First-principles data

Ag2CaSrCl6 (R3) by HSE06 (remark: doubtful) => harmonic mean of the directional hole effective masses 1.450 m_0
Hf2S4Br3Cl (P1) by LDA => harmonic mean of the directional hole effective masses 1.927 m_0
Mg5SeTe4 (I-4m2) by TASK => harmonic mean of the directional hole effective masses 0.642 m_0
Pb2SrS3 (Immm) by r2SCAN => harmonic mean of the directional hole effective masses 0.286 m_0
CsRbLi4As2 (Pmm2) by rVV10+SOC (remark: doubtful) => harmonic mean of the directional hole effective masses 0.358 m_0
Sb4O4SeS (Pm) by r2SCAN+D4 (remark: doubtful) => harmonic mean of the directional hole effective masses 0.837 m_0
Mg2LiInS4 (I-42m) by LDA => harmonic mean of the directional hole effective masses 0.600 m_0
HfAs2O6F2 (P-3m1) by r2SCAN+D3(BJ) (remark: doubtful) => harmonic mean of the directional hole effective masses 2.328 m_0
RbLi2P (R-3m) by PBEsol+D3(BJ) => harmonic mean of the directional hole effective masses 0.414 m_0
Ba3Ga2WO9 (P-3m1) by vdW-DF3-opt1 (remark: doubtful) => harmonic mean of the directional hole effective masses 1.251 m_0
MgBe2ZnSe2S2 (P2) by r2SCAN+D3(BJ)-ATM => harmonic mean of the directional hole effective masses 0.506 m_0, highest Gamma-point phonon wavenumber of the calculated cell 540.2 cm^-1, mixing energy relative to MgBe2ZnSe4 and MgBe2ZnS4 in the P-42m structure 10.24 meV/atom
Sc2InAl2N5 (I4mm) by MS1 => harmonic mean of the directional hole effective masses 0.546 m_0
ZnAlGaSe3Te (P1) by LDA => harmonic mean of the directional hole effective masses 0.270 m_0, mixing energy relative to ZnAl2Se3Te and ZnGa2Se3Te in the P1 structure 0.972 meV/atom
TaIrSi (F-43m) by AK13 => harmonic mean of the directional hole effective masses 0.735 m_0
CdAt2 (I-42d) by r2SCAN => harmonic mean of the directional hole effective masses 0.547 m_0, highest Gamma-point phonon wavenumber of the calculated cell 128.6 cm^-1
GaB4As2P2Sb (P1) by LDA => harmonic mean of the directional hole effective masses 0.255 m_0